Simulation summary

Calculations on rhombohedral Cu2Sr8Li2NaSi4I2Cl3 (space group #166) with r2SCAN+rVV10 yield a density of 3.71 g/cm³, a signed distance to the hull of all other phases (positive above) of 15 meV per atom and a cohesive energy of 3.63 eV per atom.
Calculations on tetragonal Ce2LiKO5 (space group #140) with r2SCAN yield a density of 5.48 g/cm³ and a cohesive energy of 5.71 eV per atom.
Calculations on trigonal CdTa3P2S2 (space group #164) with r2SCAN yield a density of 8.93 g/cm³, a signed distance to the hull of all other phases (positive above) of 32 meV per atom, a cohesive energy of 5.67 eV per atom and a density of states at the Fermi energy of 0.28 per eV per atom.
With r2SCAN+rVV10, we obtain for orthorhombic FeBeZnRb2Te4 (space group #23) a density of 4.87 g/cm³, a signed distance to the hull of all other phases (positive above) of 61 meV per atom and a cohesive energy of 3.12 eV per atom.
Calculations on tetragonal Au2KSb2 (space group #129) with r2SCAN+rVV10 yield a density of 8.77 g/cm³, a signed distance to the hull of all other phases (positive above) of 21 meV per atom, a cohesive energy of 3.12 eV per atom and a density of states at the Fermi energy of 0.32 per eV per atom.
Calculations on tetragonal Be4Pd5Se (space group #139) with PBEsol yield a density of 8.52 g/cm³ and a density of states at the Fermi energy of 0.37 per eV per atom.
Calculations on monoclinic AlMo8Hf (space group #12) with r2SCAN yield a density of 10.10 g/cm³, a signed distance to the hull of all other phases (positive above) of 103 meV per atom, a cohesive energy of 5.55 eV per atom and a density of states at the Fermi energy of 0.62 per eV per atom.
Calculations on Fe4GeBAs (space group P4/mbm) with r2SCAN yield a density of 7.46 g/cm³, a signed distance to the hull of all other phases (positive above) of 78 meV per atom, a cohesive energy of 4.59 eV per atom and a density of states at the Fermi energy of 0.53 per eV per atom.